Calculated properties

Formula	Space group	Functional	Result
vanadium nitride VN	I4/mmm	r²SCANh	maximum local moment m_max 1.30 μ_B; magnetization 0.00 T
YVO4	I41/amd	hybrid DFT (HSE06)	smallest vertical energy difference, up to 5 eV, between the electron band and the next band near the conduction band edge in HSE06 0.76 eV